First-principles data

optB88-vdW//rev-vdW-DF2 run on reaction Ru(OH)* + H* → Ru* + H₂O* on Ru(10-15) (remark: the same calculation in rev-vdW-DF2 missed its lab check; the saddle is only one stage's, and another may be higher; DFT didn't follow the whole path) finished: activation energy Ea (reference: reactants adsorbed separately) = 1.43 eV